[r²SCAN] Ti4Co2Pt3 in P-3m1: C_abs/V of a small sphere in water (400–700 nm) = 9.5 μm²/μm³, C_abs/V of a small sphere in water (700–1350 nm) = 4.2 μm²/μm³
[r²SCAN] Zr3CSbN in P-3m1: elastic modulus c11 = 215 GPa, elastic modulus c12 = 121 GPa, elastic modulus c13 = 153 GPa, elastic modulus c33 = 239 GPa, elastic modulus c44 = 100 GPa, elastic modulus c14 = 2.3 GPa
[r²SCAN+rVV10] NaBa2AcSe4 in P2/m: energy separation between the two highest valence bands = 0.00 eV
[HSE] lanthanum zirconate (La2Zr2O7) in C2/m: computed direct gap Eg^dir = 5.74 eV, computed SOC-corrected band gap = 5.63 eV
[r²SCAN] Ti3Cu2O in P4132 (remark: metallic, and in good metals electrons carry most of the heat): bulk-to-shear modulus ratio = 1.81, longitudinal sound velocity vL = 6.71 km s⁻¹, transverse speed of sound = 3.78 km s⁻¹, average sound speed v_avg = 4.21 km s⁻¹, θ_Debye = 539 K, glass limit of κ_lat = 1.5 W/(m K)
[r²SCAN+rVV10 shifted to the HSE06 gap] CaCd2Br6 in C2/m: direct-transition absorption onset at α = 1 × 10⁴ cm⁻¹ = 4.36 eV, computed optical absorption onset relative to Eg = 0.18 eV, direct-transition absorption onset at α = 10 × 10⁴ cm⁻¹ = 5.09 eV, optical absorption coefficient for vertical transitions at a wavelength of 589 nm = 0.00 per μm, maximum theoretical PV efficiency for a 0.5-micrometer-thick absorber (direct absorption only) = 0.0 %
[r²SCAN] Ti5NbMn4 in P4/mmm: 3d-projected local density of states at the Fermi level per eV per titanium atom = 0.59, 4d-projected local density of states at the Fermi level per eV per niobium atom = 0.97, 3d-projected local density of states at the Fermi level per eV per manganese atom = 0.86
[r²SCAN+U] Y2ZnMnO6 in P2_1/c: EFG Vzz (Mn) = 1.29 ×10²¹ V/m², EFG asymmetry parameter η at the Mn site = 0.33, magnitude of the Mn quadrupole coupling constant = 10.3 MHz, highest-frequency Mn NQR line = 3.03 MHz
[r²SCAN+U+rVV10] CrBr2·2H2O in C2/m: 300 K effective density of valence-band states NV = 1.1e+20 per cm³, energy offset ΔE to the next same-spin valence band = 1.17 eV, absolute energy difference between the majority- and minority-spin VBMs = 2.43 eV
[r²SCAN] Ca2MgPd3 in R-3m: volume = 19.7 Å³ per atom
[r²SCAN+rVV10] ordered CeAs0.25P0.75 in Pmmm: volume = 26.1 Å³ per atom
[r²SCAN] Na2CdSn in P6_3/mmc: rigidity modulus = 20.5 GPa, tensile modulus = 49.2 GPa, Poisson's coefficient ν = 0.20, density = 4.23 g/cm^3, bulk modulus B = 25.4 GPa, A^U = 0.68
[r²SCAN] Ba2YbCu3O7 in Pmmm: Yb spin moment magnitude (with SOC) = 0.81 Bohr magnetons
[r²SCAN] MgNi3Al9 in C2/m: 3d-projected local density of states at the Fermi level per eV per nickel atom = 0.27, 3p-projected local density of states at the Fermi level per eV per aluminum atom = 0.18
[r²SCAN] AgCu3Ni4O12 in Im-3: Curie point = 386 K, T_ord (mean field) = 550 K, ΘCW = 550 K, magnon bandwidth W = 1180 meV
[r²SCAN+rVV10] Rb2GeBr4 in I4/mmm: energy separation between the two highest valence bands = 1.95 eV